Simulation summary

Crystal & Symmetry & Method & Result \\
\hline
Ba3Sc2O5S & P4/mmm & r2SCAN & shear modulus G 41.7 GPa; E-modulus 108 GPa; Poisson's ratio 0.30; mass density 5.19 g/cm3; inverse volume compressibility 84.6 GPa; universal elastic anisotropy index 0.90 \\
ZnTi2(PO4)3 & R-3c & r2SCAN+U shifted to the HSE06 gap & n⊥c (λ = 589 nm) 1.87; nc(589 nm) 1.53 \\